Q: What does DFT (r2SCAN) give for BaAg2SiSe4 (space group I222)?
A: The calculated bandgap energy is 0.8 eV.
Experiment gives BaAg2SiSe4 (tetragonal, I-42m) a band gap of 1.83 eV.

Q: What does WC give for In2NbVO8 (space group P2)?
A: The calculated bandgap energy is 2.1 eV.